r²SCAN predicts that a crystalline NbTaN2 electrode on ZrO2, interfacial oxygen 4.5 nm⁻² (remark: a learned potential made the glass) has a metal work function after separation from the dielectric of 6.362 eV.
r2SCAN+rVV10 with HSE06 band edges gives Pnma LaYO3(110) on P63/mmc MoTe2(0001) a valence band offset E_v(film) − E_v(substrate) of -1.04 eV and a conduction band offset E_c(film) − E_c(substrate) of 4.11 eV.
r2SCAN+rVV10 with HSE06 band edges predicts that polar orthorhombic hafnia-type ZrO2(110) with a V(110) overlayer has a Schottky barrier to the conduction band of 1.14 eV.
r2SCAN+rVV10 gives Ia-3 Gd2O3(110) on Pa-3 ZnSe2(110) a work of interfacial separation of 0.83 J m⁻², a shortest interfacial contact distance of 1.86 angstrom and a dipole-induced potential shift at the interface of -1.30 eV.
r2SCAN+rVV10 with HSE06 band edges predicts that the tetragonal Cu2ZnGeSe4(101)/orthorhombic Ag2BaSnSe4(001) heterointerface has a valence band offset E_v(film) − E_v(substrate) of -0.62 eV and a conduction band offset E_c(film) − E_c(substrate) of -0.70 eV.
r2SCAN with HSE06 band edges predicts that InP(001) with a Nb3Au2 overlayer (remark: this method failed its lab check) has a Schottky barrier to the conduction band of 0.40 eV and a Schottky barrier to the valence band of 0.94 eV.
r2SCAN+rVV10 gives Ti-ended PbTiO3(100) with a TiAl(101) overlayer (remark: this method failed its lab check) a work of separation (WoS) of 2.01 J m⁻², a work of adhesion W_ad (at most 2γ_metal) of 2.01 J m⁻² and an angle of contact of 91 degrees.
r2SCAN+rVV10 gives the rhombohedral Sb(0001)/cubic Pd3Sn(111) interface a work of interfacial separation of 1.30 J m⁻², a shortest interfacial contact distance of 2.56 angstrom and a ΔΦ (film relative to the substrate) of -0.60 eV.